We ran SG4 on the (010) surface of Al2Ti (space group Pmmn) (t_film = 9.4 Å) and found that its work function Φ is 3.93 eV.

We ran HISS on the (11-20) surface of Sn7Ti10 (space group P-31m) (t_film = 8.1 Å) and found that its work function Φ is 4.08 eV.

We ran r²SCAN on the (10-10) surface of In3Ag2RhLa3 (space group P-62m) (t_film = 13.0 Å) and found that its work function Φ is 2.67 eV.

We ran GGA-PBEsol on the (100) surface of Y2MgSe3 (space group I4/mmm) (t_film = 7.9 Å) and found that its work function Φ is 3.21 eV.

We ran GGA-PBEsol on the (010) surface of Fe5Ni (space group C2/m) (3.6 Å film) (remark: not the ground state) and found that its work function Φ is 4.07 eV.

We ran SOGGA on the (001) surface of CuAg4 (space group Cmcm) (t_film = 8.0 Å) and found that its work function Φ is 4.21 eV.

We ran GGA-PBEsol on the (001) surface of TiHf4N4 (space group I4/m) (t_film = 9.0 Å) and found that its work function Φ is 2.94 eV.

When a (100)-cut slab of CrP2 (chromium diphosphide) (~7 Å thick, outermost Cr replaced by Mo) is calculated with GGA-PBEsol, the work function Φ is 4.56 eV.

We ran BLYP on a (100)-cut slab of AuPdLaGe2 (~9 Å thick, indexed on the ordered crystal's axes, outermost Au replaced by Ag) and found that its work function Φ is 3.49 eV.

When the (110) surface of orthorhombic palladium monosilicide (t_film = 7.3 Å) is calculated with r²SCAN, the work function Φ is 4.67 eV.

When an atomically thin sheet of TaHf3Se8 (space group P2/m) (2 monolayers) is calculated with rev-vdW-DF2, the work function Φ is 5.17 eV.

We ran r²SCAN+SOC on an atomically thin sheet of ZrCl (zirconium(I) chloride) and found that its work function Φ is 4.49 eV.

When the (100) surface of Ag3W5 (space group Immm) (t_film = 8.3 Å) is calculated with HSE06, the work function Φ is 4.00 eV.

When the (010) surface of NiMoB2 (space group P21/m) (t_film = 4.5 Å) is calculated with LDA, the work function Φ is 5.05 eV.

When the (10-10) surface of NiIr (space group R-3m) (t_film = 5.3 Å) is calculated with vdW-DF (remark: doubtful), the work function Φ is 4.58 eV.

We ran r²SCAN on the (100) surface of Al5Zn2Sr (space group Immm) (t_film = 10.4 Å) and found that its work function Φ is 3.79 eV.

When the (100) surface of Zn3Ru (space group I4/mmm) (t_film = 9.3 Å) is calculated with BEEF-vdW, the work function Φ is 4.64 eV.

We ran HSE06 on the (100) surface of TaWAs3 (space group C2/m) (t_film = 11.0 Å) and found that its work function Φ is 4.94 eV.

When the (010) surface of La6GeSe5 (space group C2/m) (t_film = 6.4 Å) is calculated with HISS (remark: doubtful), the work function Φ is 2.27 eV.

When the (101) surface of CaNi2Cu4 (space group I4/mmm) (11.3 Å film) is calculated with r²SCAN+rVV10, the work function Φ is 4.63 eV.

When the (10-10) surface of AlZn3Ca2 (space group P63/mmc) (t_film = 14.5 Å) is calculated with HSE06, the work function Φ is 2.87 eV.

When the (010) surface of Au3Sb2 (space group Ibam) (t_film = 11.3 Å) is calculated with LDA, the work function Φ is 4.84 eV.

We ran HSE06 on the (100) surface of Ru2TaGe (space group I4/mmm) (t_film = 10.3 Å) and found that its work function Φ is 4.61 eV.

When the (010) surface of Ag5Au6Ge (space group C2/m) (t_film = 8.6 Å) is calculated with GGA-PBEsol, the work function Φ is 4.59 eV.

We ran GGA-PBEsol on I substituting for Te (6-fold site) in a sheet of GdTe3 (1 in 24) (remark: doubtful) and found that its work function Φ is 4.86 eV.

When the (11-20) surface of CuAu3 (space group R-3m) (t_film = 4.3 Å) is calculated with LDA, the work function Φ is 5.14 eV.

When the Sb_{S} defect (site 2 of 3) in a sheet of ordered SnS1.5Te0.5 (1/18 substitution) is calculated with TM (remark: doubtful), the work function Φ is 5.54 eV.

We ran vdW-DF3-opt1 on the (010) surface of MoW2Ta (space group Immm) (t_film = 4.5 Å) and found that its work function Φ is 4.70 eV.

When the (11-20) surface of HfBe2 (space group P6/mmm) (t_film = 9.4 Å) is calculated with GGA-PBEsol, the work function Φ is 4.30 eV.

We ran GGA-PBEsol on a (100)-cut slab of Cu8Au2Ge (~13 Å thick, indexed on the ordered crystal's axes, outermost Au replaced by Pt) and found that its work function Φ is 5.10 eV.

We ran WC on the (001) surface of PoSe3 (space group Im-3m) (t_film = 14.7 Å) and found that its work function Φ is 5.06 eV.

We ran HISS on the (11-20) surface of AlCu2Ni (space group R3m) (t_film = 3.9 Å) and found that its work function Φ is 4.36 eV.